Simulation summary

Calculations on Pbca-phase ZrO2:Sn (Sn on 3.12% of cation sites) containing uncompensated vacancies on 1.56% of O sites (no applied stress, one SQS realization with cell contents Zr31SnO63) with DFT-PBEsol (remark: not checked against measurements) yield a relative energy with respect to the ferroelectric Pca2_1 phase of -6.6 meV per formula unit. Calculations on (Al, Ta)-codoped t-Hf0.5Zr0.5O2 (P42/nmc) with dopants on 12.5% and 12.5% of cation sites, respectively (no applied stress, one SQS realization with cell contents Hf12Zr12Al4Ta4O64) with r2SCAN+rVV10 (remark: this method missed its lab check; the tetragonal cell is distorted, and is tetragonal only on average) yield a relative energy with respect to the ferroelectric Pca2_1 phase of -7.0 meV per formula unit.